First-principles data

formula	case	method	remark	result
Zn diffusion along the Σ13 (320)[001] symmetric tilt grain boundary in fcc Cu	-	r²SCAN	this method missed its lab check; may depend on the cell's width	activation energy in the easiest direction minus the bulk value -1.07 eV; activation enthalpy of s·δ·Dgb relative to volume diffusion, lowest-energy direction -1.25 eV
Ru diffusion along the Σ5 (310)[001] symmetric tilt grain boundary in fcc Ir	-	PBEsol	the same calculation in r2SCAN missed its lab check; not relaxed in its magnetic state	activation energy in the easiest direction minus the bulk value -2.49 eV; activation enthalpy of s·δ·Dgb relative to volume diffusion, lowest-energy direction -2.56 eV
Cu diffusion along the Σ7 (21-30)[0001] symmetric tilt grain boundary in hcp Ru	-	RPBE	the same calculation in r2SCAN missed its lab check; may depend on the cell's width	activation energy in the easiest direction minus the bulk value -2.35 eV; activation enthalpy of s·δ·Dgb relative to volume diffusion, lowest-energy direction -2.96 eV
Si self-diffusion along the Σ9 (221)[1-10] symmetric tilt grain boundary in diamond-cubic Si	charge 0	HSE06	not checked against measurements; not relaxed in its magnetic state	activation energy in the easiest direction minus the bulk value -1.00 eV
F diffusion along the coincident-site Cu(111)/TaN(0001) heterointerface (N-terminated, WC-type TaN)	matched at 4:3 surface cells, rotated by 30°, TaN strained by -0.6% and -0.6%	r²SCAN	this method missed its lab check; an idealized interface; some host atoms leave their sites in the lowest form	activation energy in the easiest direction minus the bulk value -0.30 eV; activation enthalpy of s·δ·Dgb relative to volume diffusion, lowest-energy direction -0.96 eV
grain boundary diffusion of Cl along the Σ3(112)[1-10] symmetric tilt boundary of fcc Rh	-	RPBE	the same calculation in r2SCAN missed its lab check; may depend on the cell's width	activation energy in the easiest direction minus the bulk value -1.27 eV; activation enthalpy of s·δ·Dgb relative to volume diffusion, lowest-energy direction -2.30 eV
S diffusion along the coincidence interface of Cu(111) with Si-terminated 3C-SiC(111)	matched at 13:9 surface cells, rotated by 13.9°, SiC strained by -1.4% and -1.4%	r²SCAN	this method missed its lab check; an idealized interface; may depend on the cell's width	activation energy in the easiest direction minus the bulk value 0.67 eV; activation enthalpy of s·δ·Dgb relative to volume diffusion, lowest-energy direction -0.72 eV